Formula, Case, Theory, Remark, Binding energy Eb of the carbon 1s level with respect to the vacuum level of the surface without adsorbates (calibrated to one measured line) [eV]
bare monoclinic HfO2(001), "C atom (bonded to 2 C and O) of intact adsorbed hexafluoroacetylacetone (enol), coverage 0.95 per nm²", r²SCAN ΔSCF on r²SCAN+rVV10 geometries, "its lab check passed, but had no case like this; the surface is metastable, as it has a lower form; at best metastable, as a reacted form is lower; a bond of the surface opens", 292.56
amorphous SiO2 bearing 2.1 trimethylsiloxy (OSiMe3) groups and 2.1 OH per nm², "surface C atom (bonded to 3 H, and to B of the adsorbate; 0.3 Å below the adsorbate-free surface's top heavy atom) beside reacted BCl3 (split into CH3BCl2 (with CH3 from the slab, with no bond to the surface) and Cl (on Si)), 0.69 nm⁻² coverage", r²SCAN ΔSCF on r²SCAN+rVV10 geometries, "its lab check passed, but had no case like this; one small patch, and a learned potential made the glass; the surface is metastable, as it has a lower form; other products may be lower", 289.39